compound, space group, system, method, result
ordered Ta0.5Nb0.5C, "P-6m2, No. 187", -, DFT-PBEsol, lowest zone-center optical phonon frequency (negative if imaginary) 211.6 cm^-1
ordered Hf0.5Ti0.5N, "P-6m2, No. 187", -, MACE-MPA-0 (machine-learned potential), lowest zone-center optical phonon frequency (negative if imaginary) 179.7 cm^-1
LuYO3, P3m1, -, DFT-PBEsol, lowest zone-center optical phonon frequency (negative if imaginary) 120.4 cm^-1; direction-averaged optical dielectric constant 4.566; average lattice thermal conductivity at 300 K 4.877 W m-1 K-1; lattice thermal conductivity perpendicular to the c axis at 300 K 5.022 W m-1 K-1; lattice thermal conductivity κL along c at 300 K 4.587 W m-1 K-1; average lattice thermal conductivity of the isotopically pure crystal at 300 K 4.878 W m-1 K-1
α-Sn, Fd-3m, +2% uniaxial strain along [111], DFT-PBE, lowest zone-center optical phonon frequency (negative if imaginary) 177.9 cm^-1
B1 PbSe, -, "under biaxial strain of -2.4% in the (001) plane, other dimensions fixed", GFN1-xTB (tight binding), lowest zone-center optical phonon frequency (negative if imaginary) -57.56 cm^-1
Al5WNbTi, "P4/mmm, No. 123", -, PET-MAD-S 1.6 (machine-learned potential), lowest zone-center optical phonon frequency (negative if imaginary) 109.8 cm^-1
Al2LaAs2, "P-3m1, No. 164", -, PET-OMat-S (machine-learned potential), lowest zone-center optical phonon frequency (negative if imaginary) 107.1 cm^-1
Ga2AgTi, "P-6m2, No. 187", -, DFT-r2SCAN, "lowest zone-center optical phonon frequency (negative if imaginary) 77.69 cm^-1; 300 K lattice-scattering resistivity in the basal plane 27.84 uOhm cm; ρc (phonon-limited, 300 K) 74.81 uOhm cm; EPC constant λ 0.558"